Calculated properties

LiMg2Zn3Be3ScSe10 (Pm) / HSE / calculated band gap 2.5 eV
NiSc2 (Fd-3m, cubic), compare: structure / LDA against the same structure / energy in LDA above the lower structure in its try's report 17 meV per atom
Cs2TcO3F3 (P63mc) / HSE / calculated least direct gap 4.63 eV
Ta3IrLa2O12 (P21, monoclinic) / G0W0 with spin-orbit coupling / calculated band gap 3.0 eV
cubic Laves phase Pt2Y / GGA-PBEsol / bulk modulus 184 GPa
Chevrel-phase Mo6NiTe8 (P-1, triclinic) / r²SCAN / net moment 0.0 μB/atom
Nb4Ba2O7 (I4/mmm, tetragonal) / r²SCAN / shear modulus 49 GPa / Young's modulus 124 GPa
W4NiMg3Pb2Ca2Sr4O24 (P-1, triclinic) / r²SCAN / shear modulus 74 GPa / Young's modulus 190 GPa
LiTlBr4 (P21/c) / r²SCAN+rVV10 / net moment 0.0 μB/atom
Pt8Ba2Rb (Cm, monoclinic) / r²SCAN / density 14.18 g/cm³ / energy above competing phases 59 meV/atom / cohesive energy 5.11 eV/atom / states at Fermi level 0.40 per eV per atom
WMgPbCaO6 (Pc, monoclinic) / r²SCAN+rVV10 / bulk modulus 149 GPa
Ca2SiS4 (Pnma, orthorhombic), aluminum-on-silicon substitution (Al(Si)) / the study of a defect (r²SCAN, against HSE06's band edges, with one trapped carrier's self-interaction removed) / defect's formation energy in mid-gap, under the growth that favours it -0.02 eV
Mg17Zn5Ga2Se24 (Pm) / HSEsol / volume 25 Å³/atom
Rh2Mn2Sb (P-3m1, trigonal) / r²SCAN / largest atomic moment 4.11 μB / magnetisation 0.00 T / size of the spin polarisation at Fermi level 0.00 % / lead of parallel spins over the best other order -66 meV per magnetic atom
SnSi2O5 (P21/c, monoclinic), (010)-oriented surface / r²SCAN / surface energy 0.3 J/m2
B1 ScSb, (100)-oriented surface / r²SCAN+rVV10 / work function 4.3 eV
Sr2Hf2Ta4N9 (C2/m) / r²SCAN / bulk modulus 196 GPa
GaGeSe4 (I-42m) / r²SCAN+rVV10 / density 4.88 g/cm³ / energy above competing phases 81 meV/atom / cohesive energy 3.34 eV/atom / states at Fermi level 0.50 per eV per atom
Ba3PO2N2H (Pnma, orthorhombic), carriers: holes / HSE / hole mass in HSE06, in the lightest direction 1.37 mₑ / hole mass in HSE06, in the heaviest direction 8.51 mₑ / assured density-of-states mass of the holes in HSE06 3.91 mₑ / complexity factor of the holes in HSE06 2.1 / assured complexity factor of the holes in HSE06 2.1 / least vertical distance from the holes' band to the next, near its edge, in HSE06 0.00 eV
Ga2SnBi2 (I4/mmm), (116) surface / RPBE (remark: relaxed again to a volume 9% larger than its try's) / adsorption energy of CO by RPBE -0.02 eV / adsorption energy of COOH by RPBE -0.05 eV / adsorption energy of CO less that of COOH by RPBE 0.03 eV
ZnMgSiO4 (Pnma, orthorhombic), (112)-oriented surface / r²SCAN / surface energy 1.3 J/m2
ordered In0.125Al0.875N (Cm, monoclinic), cobalt interstitial (Co(i)) / the study of a defect (r²SCAN, against HSE06's band edges) / defect's formation energy in mid-gap, under the growth that favours it 4.24 eV / mid-gap cost of interstitial Co from its element 4.20 eV
GaInMgS4 (P4122, tetragonal) / r²SCAN / bulk modulus 80 GPa
Li2HgGeSe4 (Pna21) / r²SCAN+rVV10 / bulk modulus 36 GPa
Nb2GaSi3 (C2), (130) surface, slab: large / the study of adsorption in BEEF-vdW (on RPBE's structures) / spread of the adsorption energy of H over BEEF-vdW's ensemble 0.07 eV
Ga2Co2GeAs (R3m, rhombohedral) / r²SCAN / net moment 0.0 μB/atom
CsScAl4CTe2Se4 (I-4m2) / r²SCAN / volume 25 Å³/atom
Al4Au2Rh3 (I4/mmm, tetragonal) / r²SCAN / density 10.46 g/cm³ / cohesive energy 5.03 eV/atom / states at Fermi level 0.256 per eV per atom
SrLaCuZnSi2 (P3m1), (10-12) surface / r²SCAN / surface energy 1.0 J/m2
WLaO4Cl (P21/c, monoclinic) / r²SCAN / bulk modulus 75 GPa
AlZn2Zr (P4/mmm, tetragonal) / r²SCAN / volume 17 Å³/atom
ThMo2O8 (P4/nnc) / r²SCAN / net moment 0.0 μB/atom